First-principles data

r2SCAN+rVV10 gives GaN (wurtzite), Y content 25% of cation sites (0 GPa, Ga₃₆Y₁₂N₄₈ quasirandom supercell, single configuration) an average Z*_Born(Ga) for directions perpendicular to c of 2.69 e, a mean BEC of Ga along c of 2.77 e, an average Z*_Born(Y) for directions perpendicular to c of 3.20 e, a mean BEC of Y along c of 3.48 e, an average Z*_Born(N) for directions perpendicular to c of -2.82 e and a mean BEC of N along c of -2.94 e.